crystal & system & theory & remark & result \\
\hline
gaseous NMe2Pr & name: N,N-dimethylpropylamine & binary-encounter-Bethe (BEB) theory on Hartree-Fock orbitals with an ωB97M-V threshold & not checked against measurements & total electron-impact ionization cross section at 10 eV 0.296 Å²; total electron-impact ionization cross section at 12 eV 0.632 Å²; total electron-impact ionization cross section at 15 eV 1.73 Å²; total electron-impact ionization cross section at 20 eV 5.05 Å²; total electron-impact ionization cross section at 30 eV 10.3 Å²; total electron-impact ionization cross section at 50 eV 14.8 Å² \\
amorphous TiO2 with 4.1 OH per nm² & reaction O-H* + Ti(NMe2)4 → O-Ti(NMe2)3* + HNMe2 (Ti(NMe2)4 = tetrakis(dimethylamido)titanium) at a full inhibitor layer of bis(dimethylamino)dimethylsilane (bound by SiMe2(NMe2)2 + H* → SiC4H12N* + C2H7N; 2.0 per nm²), 1.46 nm² cell, gas at 10 Pa & transition-state theory on optB88-vdW//r2SCAN+rVV10 & not checked against measurements; one patch of a glass that a learned potential made; with estimated vibrations & Arrhenius activation energy of the reaction from the adsorbed state (250 °C) 0.48 eV; log10 of the rate constant of the reaction from the adsorbed state in s⁻¹ (250 °C) 4.3; log10 of the reverse rate constant in s⁻¹ (250 °C) 11.0; log10 of the reaction probability per collision (250 °C) -4.5 \\
an isolated pair of neutral Ni and Te atoms & lowest electronic state found, head-on collision, by centre-of-mass energy & scalar-relativistic PBE0 & not checked against measurements & distance of closest approach (at 1 eV) 1.784 Å; distance of closest approach (at 3 eV) 1.706 Å; distance of closest approach (at 10 eV) 1.549 Å; distance of closest approach (at 30 eV) 1.347 Å; distance of closest approach (at 100 eV) 1.092 Å; distance of closest approach (at 300 eV) 0.866 Å \\
gas-phase dissociative ionization e⁻ + SiCl(OEt) → SiCl⁺ + OEt + 2 e⁻ & - & PBE0-D3(BJ)//ωB97X-D3(BJ) & not checked against measurements; a structure keeps a stray imaginary mode & thermochemical threshold energy at 0 K 11.99 eV \\
clean Mo(110) & C atom (in CF; bonded to F, and to 4 Mo of the surface) of reacted CF2 (split into CF (on Mo) and F (on Mo)), adsorbate coverage of 0.89 per nm² & r2SCAN+rVV10 & other products may be lower & bond length C-F 1.36 Å; shortest bond length C-Mo (to the surface) 2.07 Å; longest bond length C-Mo (to the surface) 2.50 Å; height above the adsorbate-free surface's top heavy atom 1.3 Å \\
bare Ru(0001) & bis(ethylcyclopentadienyl)ruthenium adsorbed on a full inhibitor layer of 2,2,6,6-tetramethyl-3,5-heptanedione (enol) (bound by Hthd → C11H19O2* + ½ H2; 1.9 per nm²), 1.57 nm² cell, gas at 10 Pa & transition-state theory on rev-vdW-DF2//r2SCAN+rVV10 & not checked against measurements; with estimated vibrations & log10 of the equilibrium fractional coverage by the intact molecule, ignoring reactions (250 °C) -9.8 \\
p(2×2)-O/Ir(111) (0.25 ML, fcc hollow) & F atom (in a molecule with no bond to the surface; bonded to Cl; F-Cl 1.69 Å) of intact adsorbed ClF3, adsorbate coverage of 0.98 per nm² & RPBE ΔSCF on r2SCAN+rVV10 geometries & its lab check passed, but had no case like this; partly dissociated, with a bond stretched by over 18%; at best metastable, as a reacted form is lower; a charge-transfer final state, so the main line may lie higher & core-level F 1s binding energy (from the Fermi level, calibrated to one measured line) 683.09 eV \\
bare C54-TiSi2(001) & O atom (bonded to H and C, and to Ti of the surface) of intact adsorbed iPrOH, coverage 0.64 per nm² & r2SCAN ΔSCF on r2SCAN+rVV10 geometries & its lab check passed, but had no case like this; the thin slab distorts; the surface is metastable, as it has a lower form & core-level O 1s binding energy (from the Fermi level, calibrated to one measured line) 534.11 eV \\